First-principles data

## Cu$_{2}$SrO$_{2}$ (I4$_{1}$/amd), substitutional Fe on the Cu site (Fe$_\text{Cu}$), 1 in 12
r²SCAN+rVV10 results
remark: doubtful: it includes the strain energy of another functional's geometry
substitution energy: 0.31 eV